DFT results

| crystal | symmetry | case | method | average DOS within approximately ±0.2 eV of the Fermi level [states/eV per atom] |
|---|---|---|---|---|
| NiZnSn2 | P-3m1 | (11-20) surface, 8.3 Å film | GGA-PBEsol | 0.490 |
| Pb4SiGe (1 0 1) surface | P4/mmm | 8.3 Å thick film | GGA-PBE | 0.595 |
| RhAl3 (1 1 0) surface | P4/mmm | 8.0 Å thick film | GGA-PBEsol | 0.532 |
| TiTaAlC | P-3m1 | - | GGA-PBE | 0.282 |